DFT results

[PET-OMat-S (machine-learned potential)] V₈Cr (I4/mmm): elastic constant C11 = 253.3 GPa, elastic constant C12 = 132.9 GPa, elastic constant C13 = 133.5 GPa, elastic constant C33 = 258.8 GPa, elastic constant C44 = -1.81 GPa
[HSE12s] TaNbWMo (P4/nmm): density of states within about 0.4 eV of the Fermi level = 0.656 states/eV per atom
[r2SCAN+rVV10] ZnGaAlS4 (I-4), +2.4% biaxial strain in the (001) plane, other dimensions held: electron effective mass = 0.26 electron masses
[SevenNet-l3i5 (machine-learned potential)] Ru3RhCo6 (P3m1), +3% uniaxial strain along [1-100]: energy relative to the unstrained cell = 6.974 meV/atom, uniaxial stress, positive in tension = 5.931 GPa
[HSE] RbFeGaF6 (P312), +3.6% shear strain between [0001] and [1-100]: magnetic moment = 0.4 μB per atom
[DD-RSH-CAM] As2SO2 (P1), P1 order with 56% unlike pairs: theoretical band gap = 4.6 eV
[r²SCAN] TiNbAs (P4/nmm), on the lattice of TiNbSb: mean distance to the nearest neighbour = 2.844 Å, mean distance from the As site to its 10 nearest neighbours = 2.916 Å
[r2SCAN+rVV10] Zn₂Pb₄I₁₁Br (Pm): hole mass (harmonic mean over directions) = 1.335 m_e